| Compound | Space group | Case | Functional | Remark | Result |
|---|---|---|---|---|---|
| interstitial C at the Σ75 (3 -4 0)/(2 -11 10) 52.2° asymmetric grain boundary in CsCl-type NiAl | - | rank 3 among 108 sites, lowest MLIP energy first, solute density 0.81 nm⁻² | LAK + Landauer transport | the same calculation in r2SCAN missed its lab check on pure metals' clean boundaries; may depend on the cell's size; may not be converged | solute contribution to the specific grain boundary resistance 0.019 fΩ m²; resistance-area product 0.797 fΩ m²; electron reflection coefficient R (mean), (3 -4 0) side incidence 44.8 %; electron reflection coefficient R (mean), (2 -11 10) side incidence 45.4 %; area-normalized Landauer conductance 0.5655 ×10¹⁵ S/m² |
| w-Al0.67Sc0.33N:B with B at 16.7% of cation sites | - | σ = 0, single SQS configuration, Al24Sc16B8N48 | DFT (LDA) | the same calculation in r2SCAN+rVV10 missed its lab check | optical dielectric constant normal to the c-axis 5.79; εzz^∞ (z ∥ c) 5.93 |
| additional zinc atom in the amorphous SiO2 matrix | - | in charge state +2, EF = (E_VBM + E_CBM)/2, averaged over the most favourable site per cell | r2SCAN+rVV10 on r2SCAN geometries | not checked against measurements; a learned potential made the glass | dissolution energy relative to bulk Zn 2.73 eV; solution energy (atomic Zn reference) 1.04 eV |
| splitting of CH2C(C)C(CH2)CH2* into CH2CCH2* and CH2CC* on the RuAl(100) surface with aluminum as the outermost layer | - | - | harmonic transition-state theory on rev-vdW-DF2 | this method missed its lab check on barriers | log10 of the rate constant of the forward reaction in s⁻¹ at 200 °C -0.3; log10 of the rate constant of the forward reaction in s⁻¹ at 300 °C 2.1; log10 of the rate constant of the forward reaction in s⁻¹ at 400 °C 3.9; log10 of the site-normalized backward rate constant in s⁻¹ at unit coverages, 300 °C 5.0 |
| strained Si(001)-2x1:Cl (+1.5% in-plane, negative for compression) | - | reaction GeH4(g) + Cl* → H* + GeH3Cl(g) (exchange with a surface group; the two bonds swap partners) at a surface Si atom, A = 2.44 nm² per surface cell | r2SCAN+rVV10 | - | ZPE shift of the forward reaction barrier, from the adsorbed state -0.01 eV; ZPE contribution to the saddle-point energy relative to the separated reactants 0.02 eV; zero-point correction to E_ads before reaction 0.02 eV; zero-point vibrational contribution to the energy of reaction, from isolated reactants to isolated products 0.03 eV |
| gaseous [CuCl]2 | - | name: copper monochloride dimer | ωB97X-D3(BJ) | - | ZPVE 0.080 eV |
| ionizing electron–PtBr(CO) collision in the gas phase that yields the PtBr cation, a neutral CO fragment and 2 free electrons | - | - | r2SCAN-D4//ωB97X-D3(BJ) | not checked against measurements | thermodynamic threshold (T = 0 K) 12.14 eV |
| additional ruthenium atom in the amorphous Zr2Al2O7 matrix | - | q = +2, cell-to-cell mean | DFT (r2SCAN) | not checked against measurements; a learned potential made the glass; a lower path may be missing | barrier to diffuse 10 Å from its lowest-energy site 3.57 eV |
| silver adatom on copper (111) | - | - | DFT (PBEsol) | the same calculation in r2SCAN+rVV10 missed its lab check on barriers | surface migration energy by the hopping mechanism, easiest direction 0.044 eV |
| gas-phase dissociation Te(tBu)F → Te(tBu) + F | - | - | ωB97M-V//ωB97X-D3(BJ) | not checked against measurements | 0 K bond dissociation energy 3.61 eV |
| gaseous Ni(MeCp)(OH) | - | name: hydroxo(methylcyclopentadienyl)nickel | B2GP-PLYP-D3(BJ)//ωB97X-D3(BJ) | not checked against measurements; the double hybrid and the other functionals disagree | electron affinity (vertical) 1.25 eV; electron affinity E(optimized neutral) − E(optimized anion) 1.64 eV; vertical detachment energy of the anion 2.25 eV |
| Si vacancy near the interface of SiO2 on 4H-SiC(11-20) | - | 4-fold C-coordinated site in 4H-SiC, 6.8 Å away from interface 2 | hybrid DFT (HSE06) | one site in one model; this method missed its lab check | defect level (-2/-3) above EV of a-SiO2 4.88 eV; energy from the -2/-3 transition level up to the amorphous SiO2 CBM 2.59 eV |
| MoCl4 + SiH2I2 → MoCl3I + SiH2ClI (gas-phase ligand exchange) | - | - | transition-state theory with Eckart tunneling on PBE0-D3(BJ)//ωB97X-D3(BJ) | not checked against measurements | base-10 logarithm of the limiting high-pressure rate constant k∞ in cm³ molecule⁻¹ s⁻¹ at 100 °C -22.5; base-10 logarithm of the limiting high-pressure rate constant k∞ in cm³ molecule⁻¹ s⁻¹ at 200 °C -20.9; base-10 logarithm of the limiting high-pressure rate constant k∞ in cm³ molecule⁻¹ s⁻¹ at 300 °C -19.8; base-10 logarithm of the limiting high-pressure rate constant k∞ in cm³ molecule⁻¹ s⁻¹ at 400 °C -19.0 |
| the gas-phase dissociative electron attachment e⁻ + Ta(OH) → Ta + OH⁻ | - | - | ωB97M-V//ωB97X-D3(BJ) | not checked against measurements; includes a large, rough spin-orbit shift; an atom's spin-orbit lowering may be too small | thermodynamic threshold (T = 0 K) 2.97 eV |
| gaseous SnHCl2 | - | name: dichlorohydridotin | binary-encounter-Bethe (BEB) theory on Hartree-Fock orbitals with an ωB97M-V threshold | not checked against measurements | electron-impact total ionization cross section (TICS) at 70 eV 10.4 Å²; electron-impact total ionization cross section (TICS) at 100 eV 9.75 Å²; electron-impact total ionization cross section (TICS) at 200 eV 7.34 Å²; electron-impact total ionization cross section (TICS) at 500 eV 4.12 Å²; electron-impact total ionization cross section (TICS) at 1000 eV 2.45 Å² |
| indium gallium oxide (amorphous, 2 In per 1 Ga) | - | O atom (bonded to 2 In and 1 Ga; 3.04 Å from the defect) at an O vacancy (charge +2; the missing O was bonded to 3 In and 1 Ga; nearest metals In at 2.1 Å, Ga at 2.1 Å, In at 2.4 Å, In at 2.7 Å and Ga at 3.1 Å) | DFT (r2SCAN) | such values missed their lab check; a learned potential made the glass | ¹⁷O C_Q 4.33 MHz; quadrupolar asymmetry parameter ηQ 0.42 |
| alpha-quartz SiO2 | P3221 | Te on O's site, net spin 1 μB at charge +1 and 0 μB at charge 0 | hybrid DFT (HSE06) | - | offset ΔQ of the potential energy curve minima for charge states +1 and 0 2.03 amu^½ Å; largest atomic displacement between the +1 and 0 charge states 0.16 Å |
| CdTe | F-43m | cleavage on the (111) plane, cut between atomic planes 2.84 Å apart, with Cd outermost on one side and Te on the other | DFT (r2SCAN) | not checked against measurements | peak tensile stress in unrelaxed cleavage 8.02 GPa; opening displacement at peak traction 0.64 Å |
| Rh at an Mo site in a-MoN | - | averaged over the different sites | DFT (r2SCAN) | not checked against measurements; a learned potential made the glass; sites were chosen for an easy hop of the host's atom | barrier to jump into a neighbouring Mo vacancy 0.79 eV |
| a-Al2O3 with a surface OH coverage of 7.2 per nm² | - | reaction O-H* + ZnEt2 → O-ZnEt* + C2H6 (ZnEt2 = diethylzinc), A = 1.11 nm² per cell | r2SCAN+rVV10 | one patch of a glass that a learned potential made; the slab has a lower form | net Bader charge of the reacting H atom at the TS 0.46 e; net Bader charge of the reacting Zn atom at the TS 0.96 e; net Bader charge of the reacting C atom at the TS -0.41 e |
| process SiCl2(PH3)(g) + e⁻ → SiCl(PH3)(g) + Cl⁺(g) + 2e⁻ | - | - | r2SCAN-D4//ωB97X-D3(BJ) | not checked against measurements | thermodynamic threshold (T = 0 K) 17.06 eV |
| TiN(111) with θ(O) = 1 at the next N sites and θ(H) = 1/3 on top of the O | - | (ethylcyclopentadienyl)(pyrrolyl)ruthenium adsorbed, A = 0.93 nm² per cell | rev-vdW-DF2//r2SCAN+rVV10 | not checked against measurements | adsorption energy for molecular (undissociated) adsorption, negative if favourable -1.23 eV |
| bare Co(0001) | - | O atom (bonded to C; one of 3 alike) of intact adsorbed Mo(CO)6, coverage 1.19 per nm² | r2SCAN on r2SCAN+rVV10 geometries | at best metastable, as a reacted form is lower | ground-state QTAIM charge of O -1.13 e; range of initial-state O 1s core-level shifts among like atoms (max − min) 0.20 eV |
| SiHMe3 adsorbed on bare InP(110) | - | coverage 0.68 per nm², intact | r2SCAN+rVV10 | - | net Bader charge of the adsorbate 0.04 e; shift in the local vacuum level above the surface upon adsorption -0.53 eV |
| polar orthorhombic (Pca21) HfO2 with Ti on 6.25% of the cation sites | - | (111) film at 0% biaxial strain, one quasi-random Hf30Ti2O64 cell, uniform polarization reversal through the tetragonal structure | r2SCAN+rVV10 | not checked against measurements; the tetragonal structure is distorted | ferroelectric switching energy barrier 79.1 meV per formula unit; energy offset of the reversed-polarization state from the starting state, without dopant migration 2.0 meV per formula unit; c-axis spontaneous polarization, half the polarization change on switching 54.1 μC cm⁻²; Ps along the film normal 31.6 μC cm⁻² |
| amorphous HfO2 surface at a coverage of 6.7 OH per nm² | - | adsorbed atomic O, coverage 0.84 × 10¹⁴ cm⁻² | r2SCAN on r2SCAN+rVV10 geometries | one small patch, and a learned potential made the glass; a bond of the surface opens | vacuum-level shift upon adsorption (vs. the adsorbate-free surface) 0.16 eV |
| sinoite (Si2N2O) | - | boron-hydrogen pair (B_Si–H_i), charge -1, spin 1/2, about C1 symmetry, nucleus: H with 2 O at 2.29 to 2.49 Å and 2 N at 2.59 to 2.63 Å, part of the defect and with the most spin | DD-PBE0 on HSE06 geometries | this charge is never the stable one | ¹H Fermi contact coupling 1416 MHz; ¹H anisotropic hyperfine constant b (A∥ = a + 2b) -1.66 MHz; site spin magnetisation (Voronoi-cell integration) 0.858 electrons |
| fluorinated β-Ga2O3(010) with 11.6×10¹⁴ F/cm² | - | reaction Ga* + 3 F* + 2 Hacac(g) → Ga vacancy + GaF(acac)2(g) + 2 HF(g) at a top Ga atom (originally bonded to 3 F and 2 O), surface area of 1.37 nm² per cell | r2SCAN+rVV10 | this method missed its lab check on which materials etch; the surface is metastable, as it has a lower form | net reaction energy per atom removed 3.84 eV |
| Rh | Fm-3m | freestanding 0.38 nm thick membrane with (100) surface orientation, made, 2 monolayers | DFT (r2SCAN) | not checked against measurements; magnetic here, unlike the bulk, perhaps spuriously | excess energy with respect to bulk at 0 K 1.166 eV atom⁻¹; excess energy per unit nominal surface area at 0 K 2.58 J m-2 |
| antipolar orthorhombic (Pbca) ZrO2 with Pb on 6.25% of the cation sites and compensating vacancies on 3.12% of the O sites | - | stress-free, one quasi-random Zr30Pb2O62 cell | r2SCAN+rVV10 | not checked against measurements | minimum pseudocubic lattice parameter 5.016 Å; second-longest pseudocubic lattice parameter 5.125 Å; longest pseudocubic lattice constant 5.287 Å |
| cyclo[C(CH2)CHCHCHCH] adsorbed on Ru(0001) | - | - | r2SCAN+rVV10//rev-vdW-DF2 | the same calculation in rev-vdW-DF2 missed its lab check on binding energies | harmonic Gibbs free energy of adsorption at 10 Pa and 200 °C -2.87 eV; harmonic Gibbs free energy of adsorption at 10 Pa and 300 °C -2.58 eV; harmonic Gibbs free energy of adsorption at 10 Pa and 400 °C -2.29 eV |
| InGaZnO4 | P2/m | silicon-silicon pair (SiGa–SiGa), Ga and Zn ordered in rows, charge +2, atom: Si with 4 O at 1.63 to 1.66 Å, part of the defect | DFT (r2SCAN) | - | Si Bader charge q (ground state) 3.20 e |